Crystal & System & Method & Remark & ¹⁷O quadrupole coupling constant (C_Q) [MHz] \\
\hline
amorphous InGaZnO4 of low density (5.53 g/cm³) & O atom (bonded to 3 In and 1 Zn at 1.96 to 2.30 Å), defect-free, quenched sample 2 & HSE06 on r2SCAN geometries & such values missed their lab check; a learned potential made the glass & -1.77 \\
non-crystalline In–Ga–Zn oxide with [In]:[Ga]:[Zn] = 3:1:1 & O atom (bonded to 2 In and 2 Zn; 3.92 Å from the defect) at interstitial H (charge +1; as a hydroxyl; nearest metals Zn at 2.4 Å, In at 2.6 Å, Ga at 2.7 Å, In at 3.1 Å and In at 3.1 Å) & HSE06 on r2SCAN geometries & such values missed their lab check; a learned potential made the glass & 2.27 \\